Computed values

VW4CN4 (P3m1), F substituting for N (site 4 of 4), 1 in 16 by HSE06 (remark: doubtful: it includes the strain energy of another functional's geometry) → substitution energy 1.3 eV
BaCaZnSe3 (Cmcm, No. 63), Na substitutional on Ca, 1 in 6 by HSE06 → substitution energy 3.6 eV
ordered WS1.5Se0.5 (P1, No. 1), P substitutional on S (site 2 of 3), 1 in 18 by SevenNet-l3i5 (machine-learned potential) (remark: doubtful: it includes the strain energy of another functional's geometry) → substitution energy 0.9 eV
Mg2RuH4 (Cmcm, No. 63), Rh substitutional on Ru, 1 in 8 by r2SCAN+rVV10 → substitution energy 0.5 eV
Hf2Au2In (P42/mnm, No. 136), Pb substitutional on In, 1 in 8 by r²SCAN → substitution energy 0.9 eV
Ag2HgSiSe3Te (Cm), S substituting for Se (site 2 of 2), 1 in 12 by HSE06 → substitution energy -0.1 eV
CaTiGe2O7 (C2, No. 5), P substitutional on O (site 2 of 4), 1 in 21 by r²SCAN → substitution energy 6.1 eV
Pb6SnTe7 (R-3, No. 148), Cl substitutional on Te (next to 5 Pb and 1 Sn), 1 in 14 by LDA (remark: doubtful) → substitution energy -0.8 eV
Sb2AsS2 (C2/m), Ir substituting for Sb (5-fold site), 1 in 12 by HSE06+D3(BJ) → substitution energy 0.6 eV
AuCu2Sn3 (P-3m1, No. 164), Al substitutional on Sn (site 2 of 3), 1 in 18 by SG4 (remark: doubtful: it includes the strain energy of another functional's geometry) → substitution energy 0.1 eV
1T-hafnium disulfide (P-3m1, No. 164), Mn substitutional on Hf, 1 in 9 by r²SCAN (remark: doubtful: it includes the strain energy of another functional's geometry) → substitution energy 3.6 eV
CaIn2Te4 (Cccm, No. 66), Bi substitutional on Te (site 2 of 2), 1 in 16 by HSE06 (remark: doubtful: it includes the strain energy of another functional's geometry) → substitution energy 1.7 eV
K4ZnAsP (R3m, No. 160), Cs substitutional on K (next to 3 As, 6 K and 1 P), 1 in 16 by r²SCAN → substitution energy 0.2 eV
CdSb2 (I4122), Pb substituting for Sb, 1 in 16 by GAM (remark: doubtful: it includes the strain energy of another functional's geometry) → substitution energy 1.1 eV
ordered ZnSnP1.5Sb0.5 (C2, No. 5), Si substitutional on Sb, 1 in 4 by PET-MAD-S 1.6 (machine-learned potential) → substitution energy 0.8 eV
Cr23C6 (Fm-3m), Au substituting for Cr (4-fold site), 1 in 23 by GGA-PBEsol → substitution energy 1.0 eV
ordered Mg0.5Zn0.5Sc (P4mm, No. 99), Al substitutional on Zn, 1 in 8 by OFR2 (remark: doubtful: it includes the strain energy of another functional's geometry) → substitution energy -0.1 eV
TiIr2Al8 (Immm, No. 71), Ag substitutional on Ir, 1 in 6 by SevenNet-l3i5 (machine-learned potential) → substitution energy 3.0 eV
delafossite PdCoO2 (R-3m), Rh substituting for Pd, 1 in 7 by LDA → substitution energy 0.2 eV
TaRh2Zn (I4/mmm, No. 139), Cu substitutional on Rh, 1 in 16 by LDA (remark: doubtful: it includes the strain energy of another functional's geometry) → substitution energy 1.6 eV
Rh3BSn (I4/mcm, No. 140), Ga substitutional on Sn, 1 in 6 by PET-OMAD-S (machine-learned potential) → substitution energy 0.1 eV
Ni6Sn7Bi (Pm, No. 6), Pb substitutional on Sn (site 5 of 7), 1 in 14 by r2SCAN+SOC → substitution energy 0.6 eV
ZrPtSe2Te2 (P3m1, No. 156), Bi substitutional on Se (next to 3 Zr), 1 in 8 by mBEEF (remark: doubtful: it includes the strain energy of another functional's geometry) → substitution energy 2.3 eV
SrLaRh2N2 (P-4m2, No. 115), P substitutional on N, 1 in 8 by GGA-PBEsol → substitution energy 1.3 eV